Formula  Symmetry  Case  Functional  Remark  Result
monoclinic Ni5Cu6  C2/m  -  r2SCAN  doubtful: it includes the strain energy of another functional's geometry  formation energy 0.0 eV/atom
monoclinic ordered Ga0.6Al0.4As0.6Sb0.4  Cm  -  PBEsol  -  polycrystalline P-wave velocity 4.777 km/s; vt (polycrystal) 2.734 km/s; Debye temperature derived from elastic moduli 309.2 K
trigonal Sc6SnPbS  P3m1  -  LDA  -  calculated band gap Eg 0.0 eV
InGaAl2N4  I-42m  neutral In vacancy, 40-atom cell, from the pure elements  PBEsol  -  ΔEf 6.1 eV
CoCuSnBi  P3m1  -  PBEsol  -  Debye temperature derived from elastic moduli 266.9 K
Ti4Fe3Ni  Pmmm  -  PBEsol  -  density of states within about 0.4 eV of the Fermi energy 0.796 states/eV per atom
monoclinic Ca2NbN3  C2/c  (0 0 1) slab, 7.9 Å film  PBEsol  -  electron affinity 1.9 eV
orthorhombic Mg3PtPd  Cmcm  (0 0 1) slab, 9.1 Å film  rev-vdW-DF2  -  work function φ 4.3 eV
tetragonal HfZrAg  P4/nmm  (1 0 0) slab, 4.6 Å film  HSE06  doubtful: it includes the strain energy of another functional's geometry  E_surf 1.7 J/m2
triclinic Ta2W3S10  P1  oxygen replacing sulfur (O_S) (site 10 of 10), 1 in 20  r2SCAN  -  density of states within about 0.4 eV of the Fermi energy 0.275 states/eV per atom
tetragonal Rh2CuAl3  P4/mmm  (1 1 0) slab, 8.3 Å film  HISS  doubtful: it includes the strain energy of another functional's geometry  E_surf 1.9 J/m2
ZnTe  F-43m  C substituting for Zn, 1 in 16  PET-OMat-S (machine-learned potential)  -  ΔE_sub 5.3 eV
tetragonal MgAg2Cu  I-4m2  (1 0 0) slab, 3.9 Å film  r2SCAN  -  density of states within about 0.2 eV of the Fermi energy 0.373 states/eV per atom
tetragonal Zr4FeGa  P4/mcc  neutral carbon interstitial defect (C_i), 24-atom cell  HSE06  -  density of states within about 0.4 eV of the Fermi energy 0.784 states/eV per atom
orthorhombic Y3AsS2  Immm  -  vdW-DF3-opt2  -  density of states within about 0.4 eV of the Fermi energy 0.381 states/eV per atom
TiTa2VSi8  C2  neutral Si vacancy (next to 2 Si, 4 Ta and 2 V), 36-atom cell, from the pure elements  r2SCAN+rVV10  doubtful: it includes the strain energy of another functional's geometry  ΔEf -0.7 eV